Calculated properties

- diamond cubic Si [Fd-3m], Pt on Si's site next to interstitial H, charge 0, spin 1/2, about Cs symmetry: HSE06 combined contribution of all hydrogen atoms to the net spin magnetisation 0.01 electrons, combined contribution of all platinum atoms to the net spin magnetisation 0.20 electrons, combined contribution of all silicon atoms to the net spin magnetisation 0.79 electrons
- beta-N₄Si₃ [No. 176], vacancy-H pair (V(N)–Hᵢ), defect charge -1, S = 1/2, N position (3 × Si, d_avg = 1.74 Å), ~C1 point symmetry: PBEsol on HSE06 geometries (remark: this charge is never the stable one) combined contribution of all hydrogen atoms to the net spin magnetisation 0.08 electrons, combined contribution of all nitrogen atoms to the net spin magnetisation 0.28 electrons, combined contribution of all silicon atoms to the net spin magnetisation 0.63 electrons
- low quartz (O₂Si), Zr-H pair (Zr(Si)–Hᵢ), charge state 0, total spin 1/2, approximate point group C1: DD-PBE0 on HSE06 geometries (remark: this charge is never the stable one) combined contribution of all hydrogen atoms to the net spin magnetisation 0.02 electrons, combined contribution of all oxygen atoms to the net spin magnetisation 0.29 electrons, combined contribution of all silicon atoms to the net spin magnetisation 0.08 electrons, combined contribution of all zirconium atoms to the net spin magnetisation 0.61 electrons